First-principles data

1. SnSiO4 [I-4], at 10 GPa: DFT (r2SCAN) cell volume per atom 12.1 Å3/atom
2. Mo2WV2 [R-3m, no. 166]: SevenNet-l3i5 (machine-learned potential) cell volume per atom 14.8 Å3/atom
3. BeAt2 [C2/c]: HSE06+D3 cell volume per atom 39.4 Å3/atom
4. GaMn2Cr [Fm-3m, no. 225], (001) plane strained biaxially by -1.2%: SOGGA (remark: doubtful) cell volume per atom 11.2 Å3/atom